DFT results

YScO3 [R-3c], at 3 GPa / MACE-MPA-0 (machine-learned potential) / cell volume per atom 12.5 Å³/atom